Simulation summary

Calculations on tetragonal Cd4TeSe2S (space group I-42m, No. 121) with r2SCAN+rVV10 shifted to the HSE06 gap yield a long-wavelength refractive index of 2.51, an ε_inf of 6.29, a real part of the complex refractive index at 589 nm of 2.74, a zero-frequency electronic birefringence Δn(0) of 0.005, a birefringence at 589 nm of 0.014 and a direct absorption onset at α = 1 μm⁻¹ of 1.63 eV.
Calculations on rhombohedral MgPtB2O6 (space group R-3, No. 148) with r2SCAN shifted to the HSE06 gap yield a long-wavelength refractive index of 2.04, an ε_inf of 4.18, a real part of the complex refractive index at 589 nm of 2.10, a zero-frequency electronic birefringence Δn(0) of 0.181, a birefringence at 589 nm of 0.205 and a Vd of 25.
With r2SCAN+U shifted to the HSE06 gap, we obtain for monoclinic V4MnMgO12 (space group C2, No. 5) a long-wavelength refractive index of 2.08, an ε_inf of 4.32, a real part of the complex refractive index at 589 nm of 2.18, a zero-frequency electronic birefringence Δn(0) of 0.200, a birefringence at 589 nm of 0.241 and a Vd of 13.
With r2SCAN shifted to the HSE06 gap, we obtain for orthorhombic ZnSn2O10P2 (space group Fdd2, No. 43) a long-wavelength refractive index of 1.72, an ε_inf of 2.96, a real part of the complex refractive index at 589 nm of 1.74, a zero-frequency electronic birefringence Δn(0) of 0.034, a birefringence at 589 nm of 0.035 and a Vd of 52.
Calculations on InGaS3 (space group Cmc21) with r2SCAN+rVV10 shifted to the HSE06 gap yield a long-wavelength refractive index of 2.46, an ε_inf of 6.08, a real part of the complex refractive index at 589 nm of 2.61, a zero-frequency electronic birefringence Δn(0) of 0.100, a birefringence at 589 nm of 0.103 and a Vd of 13.
With r2SCAN+rVV10 shifted to the HSE06 gap, we obtain for orthorhombic FeRb2Se2 (space group Ibam, No. 72) a long-wavelength refractive index of 2.06, an ε_inf of 4.26, a real part of the complex refractive index at 589 nm of 2.23, a zero-frequency electronic birefringence Δn(0) of 0.341, a birefringence at 589 nm of 0.602 and a direct absorption onset at α = 1 μm⁻¹ of 2.89 eV.
Calculations on Tl2CaP2O6 (space group R-3m) with r2SCAN shifted to the HSE06 gap yield a long-wavelength refractive index of 1.93, an ε_inf of 3.73, a real part of the complex refractive index at 589 nm of 1.97, a zero-frequency electronic birefringence Δn(0) of 0.024, a birefringence at 589 nm of 0.021 and a Vd of 31.
Calculations on monoclinic C13H9ClN2O2 (space group P2_1, No. 4) with r2SCAN+rVV10 shifted to the HSE06 gap yield a long-wavelength refractive index of 2.02, an ε_inf of 4.07, a real part of the complex refractive index at 589 nm of 2.21, a zero-frequency electronic birefringence Δn(0) of 0.774, a birefringence at 589 nm of 1.064 and a Vd of 4.9.
With r2SCAN+rVV10 shifted to the HSE06 gap, we obtain for monoclinic ScCeTl2Te4 (space group P2/m, No. 10) a long-wavelength refractive index of 3.13, an ε_inf of 9.82, a real part of the complex refractive index at 589 nm of 3.90, a zero-frequency electronic birefringence Δn(0) of 0.069, a birefringence at 589 nm of 0.163 and a direct absorption onset at α = 1 μm⁻¹ of 1.64 eV.
With r2SCAN shifted to the HSE06 gap, we obtain for monoclinic SnMgF4 (space group C2/c, No. 15) a long-wavelength refractive index of 1.71, an ε_inf of 2.93, a real part of the complex refractive index at 589 nm of 1.75, a zero-frequency electronic birefringence Δn(0) of 0.025, a birefringence at 589 nm of 0.035 and a Vd of 25.
Calculations on monoclinic SnMnLi2S4 (space group Pc, No. 7) with r2SCAN shifted to the HSE06 gap yield a long-wavelength refractive index of 2.15, an ε_inf of 4.62, a real part of the complex refractive index at 589 nm of 2.25, a zero-frequency electronic birefringence Δn(0) of 0.031, a birefringence at 589 nm of 0.042 and a Vd of 15.
Calculations on monoclinic Be3K4O5 (space group C2/c, No. 15) with r2SCAN shifted to the HSE06 gap yield a long-wavelength refractive index of 1.59, an ε_inf of 2.54, a real part of the complex refractive index at 589 nm of 1.61, a zero-frequency electronic birefringence Δn(0) of 0.007, a birefringence at 589 nm of 0.009 and a Vd of 49.
Calculations on triclinic C28H22Br4O4 (space group P-1, No. 2) with r2SCAN+rVV10 shifted to the HSE06 gap yield a long-wavelength refractive index of 2.33, an ε_inf of 5.42, a zero-frequency electronic birefringence Δn(0) of 1.045, a birefringence at 589 nm of 0.973, a direct absorption onset at α = 1 μm⁻¹ of 1.36 eV and a calculated E_onset − Eg of 0.03 eV.
With r2SCAN+rVV10 shifted to the HSE06 gap, we obtain for orthorhombic MgTlCs2Cl5 (space group Immm, No. 71) a long-wavelength refractive index of 1.72, an ε_inf of 2.97, a real part of the complex refractive index at 589 nm of 1.75, a zero-frequency electronic birefringence Δn(0) of 0.017, a birefringence at 589 nm of 0.020 and a Vd of 37.
With r2SCAN shifted to the HSE06 gap, we obtain for trigonal Ag2CaBaP2 (space group P-3m1, No. 164) a long-wavelength refractive index of 3.30, an ε_inf of 10.9, a real part of the complex refractive index at 589 nm of 3.99, a zero-frequency electronic birefringence Δn(0) of 0.374, a birefringence at 589 nm of 0.377 and a direct absorption onset at α = 1 μm⁻¹ of 1.07 eV.
With r2SCAN+rVV10 shifted to the HSE06 gap, we obtain for Ag3SbF8 (space group C222) a long-wavelength refractive index of 1.60, an ε_inf of 2.54, a real part of the complex refractive index at 589 nm of 1.62, a zero-frequency electronic birefringence Δn(0) of 0.040, a birefringence at 589 nm of 0.040 and a Vd of 26.
With r2SCAN+rVV10 shifted to the HSE06 gap, we obtain for monoclinic La2NIBr2 (space group C2/m, No. 12) a long-wavelength refractive index of 2.17, an ε_inf of 4.71, a real part of the complex refractive index at 589 nm of 2.27, a zero-frequency electronic birefringence Δn(0) of 0.056, a birefringence at 589 nm of 0.072 and a Vd of 15.
Calculations on monoclinic CeKP4O12 (space group P2_1, No. 4) with r2SCAN+U shifted to the HSE06 gap yield a long-wavelength refractive index of 1.55, an ε_inf of 2.41, a real part of the complex refractive index at 589 nm of 1.56, a zero-frequency electronic birefringence Δn(0) of 0.008, a birefringence at 589 nm of 0.008 and a Vd of 96.
With r2SCAN+rVV10 shifted to the HSE06 gap, we obtain for monoclinic UTe2Br2 (space group C2/m, No. 12) a long-wavelength refractive index of 2.91, an ε_inf of 8.48, a real part of the complex refractive index at 589 nm of 3.15, a zero-frequency electronic birefringence Δn(0) of 0.570, a birefringence at 589 nm of 1.409 and a direct absorption onset at α = 1 μm⁻¹ of 1.05 eV.
With r2SCAN+rVV10 shifted to the HSE06 gap, we obtain for monoclinic Ag2Gd2TeSe3 (space group Cm, No. 8) a long-wavelength refractive index of 2.89, an ε_inf of 8.32, a real part of the complex refractive index at 589 nm of 3.42, a zero-frequency electronic birefringence Δn(0) of 0.085, a birefringence at 589 nm of 0.112 and a direct absorption onset at α = 1 μm⁻¹ of 2.05 eV.
Calculations on monoclinic Nb3AgO8 (space group Cm, No. 8) with r2SCAN shifted to the HSE06 gap yield a long-wavelength refractive index of 2.14, an ε_inf of 4.60, a real part of the complex refractive index at 589 nm of 2.22, a zero-frequency electronic birefringence Δn(0) of 0.132, a birefringence at 589 nm of 0.157 and a Vd of 21.
Calculations on rhombohedral Ni2TlS3 (space group R-3m, No. 166) with r2SCAN shifted to the HSE06 gap yield a long-wavelength refractive index of 3.65, an ε_inf of 13.3, a real part of the complex refractive index at 589 nm of 4.36, a zero-frequency electronic birefringence Δn(0) of 0.518, a birefringence at 589 nm of 0.090 and a direct absorption onset at α = 1 μm⁻¹ of 1.35 eV.
Calculations on CdSb2H4F16 (space group P-1) with r2SCAN+rVV10 shifted to the HSE06 gap yield a long-wavelength refractive index of 1.44, an ε_inf of 2.06, a real part of the complex refractive index at 589 nm of 1.44, a zero-frequency electronic birefringence Δn(0) of 0.033, a birefringence at 589 nm of 0.034 and a Vd of 86.
With r2SCAN shifted to the HSE06 gap, we obtain for rhombohedral NiFeZr2Sb2 (space group R3m, No. 160) a long-wavelength refractive index of 4.13, an ε_inf of 17.1, a real part of the complex refractive index at 589 nm of 6.16, a zero-frequency electronic birefringence Δn(0) of 0.044, a birefringence at 589 nm of 0.134 and a direct absorption onset at α = 1 μm⁻¹ of 1.67 eV.